We ran r²SCAN on one Cl atom replacing one O atom in a-InGaZnO$_4$ (charge +1, as a chloride ion, with Cl bonded to Zn at 2.24 Å, Zn at 2.62 Å) (remark: a learned potential made the glass) and found that its highest harmonic wavenumber of the defect with the host atoms frozen is 259 cm^-1 and its Bader effective charge of that Cl is -0.65 e.